[PET-OMAD-S+D3(BJ) (machine-learned potential)] InGaAlAs3 [Cm, #8]: lowest optical phonon frequency at Γ (imaginary shown as negative) = 52.62 cm-1